VWP2 (space group Pmc21) by r²SCAN → formation energy from the elements -0.66 eV per atom
Pt3RhCu2Al6 (space group I4mm), +1% (001) biaxial strain by r2SCAN+D3(BJ) → mean density of states in a window of roughly ±0.4 eV centred on E_F 0.329 states/eV per atom, strain energy per atom 1.504 meV per atom, mean in-plane stress (negative in compression) 2.007 GPa
Cs2KMoBrF5 (space group I4mm) by r2SCAN+D3(BJ)-ATM → calculated band-gap energy 2.69 eV
NiCu2Ag2 (space group Cm) by RPA@r2SCAN → formation energy from the elements 0.13 eV per atom
Zn3CdS4 (space group P-43m) by AM05 → volume per atom 21.0 Å^3/atom
Hf2ZrS2Se4 (space group C2/m) by rVV10 → volume per atom 24.9 Å^3/atom
AlGaTe3 (space group Cc), -2% (100) biaxial strain by HSE12s → calculated min. direct gap 1.412 eV, strain energy per atom 5.134 meV per atom, mean in-plane stress (negative in compression) -1.356 GPa
Zr2VCrGe2 (space group Immm) by r²SCAN (remark: doubtful: the cells may be in different spin or electronic states, so their differences needn't come from the stated change) → mean density of states in a window of roughly ±0.4 eV centred on E_F 0.437 states/eV per atom, maximum phonon frequency at Γ (simulation cell) 289.6 cm⁻¹
Ni2AuIn (space group P4/mmm) by r²SCAN (remark: doubtful) → average Fermi velocity 3.911 10⁵ m/s
HfZrSe3Te (space group P3m1), -1% (0001) biaxial strain by r2SCAN+rVV10 → unit-cell parameter a 3.783 Å, lattice parameter c 12.76 Å, theoretical density 6.660 g/cm^3, mean NN distance 2.707 Å, shortest Se–neighbor distance in the first coordination shell 2.649 Å, longest Se bond length in the first coordination shell 2.692 Å
CsAg2I3 (space group Immm) by GGA-PBEsol (remark: doubtful) → electron effective mass 0.23 m0
K2BaTa2O7 (space group I4/mmm), pressurized to 8 GPa by HSE → dilatation ΔV/V -6.141 %
LiSnAs (space group R-3m), -2% biaxial strain in the (10-10) plane by PET-OMAD-S (machine-learned potential) (remark: without LO-TO splitting) → top zone-centre optical mode 353 cm⁻¹
RhAg4 (space group I4/m), uniaxial [001] strain of -1.2% by GGA-PBEsol → volume per atom 15.9 Å^3/atom
LiMg3Zn6Al2 (space group R3m) by GGA-PBEsol → formation energy from the elements -0.11 eV per atom
In4Ga2As3Sb3 (space group P3m1), +0.5% uniaxial strain along [1-100] by r²SCAN (remark: without LO-TO splitting) → top zone-centre optical mode 246 cm⁻¹
BaAlIn2Ge (space group Imm2) by r²SCAN → volume per atom 26.9 Å^3/atom
Hg3Zn4Se7 (space group I-4m2), on the lattice of Hg3Zn4S7 by r2SCANh+SOC → calculated min. direct gap 1.337 eV
AlZrSiN (space group P63mc) by GGA-PBEsol → mean density of states in a window of roughly ±0.2 eV centred on E_F 0.573 states/eV per atom
Hg2Zn3S2Te3 (space group Imm2), uniaxial [100] strain of -1% by HSE12+SOC → volume per atom 27.1 Å^3/atom
Ti3MoCN3 (space group Pmm2) by GGA-PBEsol → compression modulus 307 GPa
Rb2Zn2PAs (space group P-6m2) by GGA-PBEsol (remark: without LO-TO splitting) → top zone-centre optical mode 286 cm⁻¹
InGaN2 (space group R3m) by GGA-PBEsol (remark: without LO-TO splitting) → top zone-centre optical mode 682 cm⁻¹
ZrAgIn (space group F-43m) by HSE → longitudinal wave speed c_L in a polycrystal 4.558 km/s, polycrystalline transverse sound velocity 2.439 km/s, Debye temperature derived from elastic moduli 287.1 K